## In₂GeTe (space group I-42d, no. 122)
DFT-HSE06 results
κ-weighted median phonon MFP (HSE06, BTE, 300 K): 96.7 nm
relative contribution of four-phonon processes to the scattering of heat-carrying modes at 300 K, from the Boltzmann transport equation with HSE06: 19.0 %

## Ti₃ZnN (space group Cmcm, no. 63)
DFT-r2SCAN results
average volume per atom: 13.5 Å3/atom